Formula; Space group; Method; Remark; Result
Ag1 Cu2; P4/nmm, no. 129; AM05; -; DOS near E_F (about ±0.2 eV) 0.305 states/eV per atom
La1 O1 Ti1 Y2; P4/mmm, no. 123; SevenNet-0 (machine-learned potential); without LO-TO splitting; ω_max(Γ) 177 1/cm